| Compound | Symmetry | Functional | Cell volume per atom [A^3/atom] |
|---|---|---|---|
| La2SnO5 | Pnma | r2SCAN | 15 |
| Mg2NbN3 | No. 15 | r2SCAN | 12 |
| Ti3GaO | No. 63 | r2SCAN | 13 |
| double perovskite Ba2YSbO6 | No. 225 | r2SCAN | 15 |